Crystal, Symmetry, Functional, Remark, Result
Sr2CuMnO3S, P4/nmm, r2SCAN meta-GGA, -, reflectivity (450 nm) 18 %; reflectivity (550 nm) 17 %; reflectivity (633 nm) 16 %; reflectivity (650 nm) 15 %
orthorhombic Fe2Pd3Pt3, "Pmmm, no. 47", r2SCAN meta-GGA, "metallic, and in good metals electrons carry most of the heat", "ratio of bulk to shear moduli (K/G) 2.69; longitudinal sound velocity 4.73 km s⁻¹; speed of sound (transverse waves) 2.36 km s⁻¹; mean sound speed 2.65 km s⁻¹; θD 323 K; κph,min 0.88 W m⁻¹ K⁻¹"